PBEsol predicts that the band of the Ir-H stretch of IrH bonded to 9 Ir (one mode per cell) at the reacting site after the step OH* → O* + H* (earlier: OH is adsorbed alone) on uncovered (111) face of iridium (in-plane cell area of 1.0 nm²) (remark: such values missed their lab check in r2SCAN+rVV10; the product may have lower forms) has a vibrational frequency in the harmonic approximation of 2179 1/cm.
ωB97M-V//r2SCAN+rVV10 predicts that the ligand transfer F* + HfCl4 → Cl* + HfFCl3, which hands Cl to a top Li atom (originally bonded to 5 F) on LiF(100) (surface area of 1.18 nm² per cell) (remark: r2SCAN+rVV10 missed its lab check on barriers; no saddle was found) has an Ea from the adsorbed state of 1.07 eV.